Calculated properties

compound & method & result \\
\hline
MoSe₂ containing 10^20 Nb atoms/cm³, grown at 900 °C and anion richness 0.7 (0 = anion-poor, 1 = anion-rich) & VASP (PBEsol with hybrid band edges) & log10 p (cm^-3) 19.07; acceptor ionization energy E_A 0.147 eV; log₁₀ of the solute saturation concentration in cm⁻³ 20.56; chemical potential excess over saturation -0.414 eV \\
GaAs alloyed with 40% AlAs, C-doped to 10^19.9 cm⁻³ and grown at 900 °C with an anion share of 0.7 & VASP (PBEsol with hybrid band edges) & log10 p (cm^-3) 18.48; chemical potential excess over saturation 1.48 eV \\